Calculated properties

Compound	Space group	Functional	Remark	ΔH_mix relative to Cs2Cd2Cl3Br3 (P-6m2) and Cs2Zn2Cl3Br3 (P-6m2) [meV per atom]
Cs2ZnCdCl3Br3	P3m1	PBEsol	doubtful: it includes the strain energy of another functional's geometry	3.190